With DFT-HSE06, we obtain for Cr3Ge (No. 225) (ε_biax = +1% in the (111) plane, all other strains zero) a DOS within ~0.2 eV of EF of 0.427 states/eV per atom, a spin polarisation near the Fermi level of -89.34 % and a max. atomic spin moment ms of 3.259 Bohr magnetons.
With MS-PBEl, we obtain for Lu2YLa3O9 (No. 156) (remark: doubtful) a directional harmonic mean hole mass ⟨1/mh*⟩⁻¹ of 4.019 m0.
With MACE-MPA-0 (machine-learned potential), we obtain for MnCrAs2 (No. 31) a bulk modulus B of 63 GPa.
Calculations on MnSrO3 (No. 167) (ferromagnetically ordered) with DFT-HSE06 yield a max. atomic spin moment ms of 2.678 Bohr magnetons. Experimentally, MnSrO3 (cubic perovskite, Pm-3m) has an ordered moment of 2.6 μB (for Mn).
With DFT-r2SCAN, we obtain for In2Cu3 (No. 164) a volume of 17 Å3/atom.
With DFT-PBEsol, we obtain for Sc4Co2NiZn (R-3m) a c33 of 180.9 GPa, a c44 of 48.34 GPa, a ν (Hill average) of 0.318, an aggregate compressional wave velocity VP of 5.627 km s⁻¹, a polycrystalline transverse sound velocity of 2.906 km s⁻¹ and a θD from the mean sound velocity of 388.6 K.
With DFT-r2SCAN, we obtain for Mg2Y2Pt3 (R-3m) a computed Eg of 0.0 eV.
With DFT-PBEsol, we obtain for andalusite (Al2SiO5) (remark: doubtful: the differences between the cells may be largely numerical noise or rounding) an electron effective mass of 0.44 m0.
With rev-vdW-DF2, we obtain for SnPbO2 (No. 59) (using the BaSnO2 cell parameters) a median energy of optical excitations of 4.089 eV.
With rVV10, we obtain for PtRh5 (No. 189) a DOS within ~0.2 eV of EF of 1.822 states/eV per atom.
With HSE06+D3, we obtain for Mo2WS2Se4 (No. 8) a minimum first-shell distance around Se of 2.499 Å and a longest Se bond length in the first coordination shell of 2.520 Å.
With r2SCAN-L, we obtain for SiH3Br (No. 36) (remark: doubtful: it includes the strain energy of another functional's geometry) a heat of formation of -0.3 eV per atom.
With PET-MAD-S 1.6 (machine-learned potential), we obtain for Pb2NiBa (No. 63) (+0.5% uniaxial strain parallel to [100]) a volume of 28 Å3/atom.
With HSE06+D3, we obtain for SiSSe (No. 14) (-1% uniaxial strain parallel to [001]) a longest S bond length in the first coordination shell of 2.134 Å and a mean lateral strain ε_lat of 0.250 %.
With PET-MAD-S 1.6+D3(BJ) (machine-learned potential), we obtain for ordered Cs2Mg0.5Cd0.5Sn (No. 12) (remark: without LO-TO splitting) a highest-frequency Γ mode without LO–TO splitting of 297 1/cm.
With PBEsol+DMFT, we obtain for MnAgS2 (No. 194) a largest local d moment surviving at long times in the paramagnet of 2.099 Bohr magnetons and a largest instantaneous d-shell magnetic moment of 2.552 Bohr magnetons.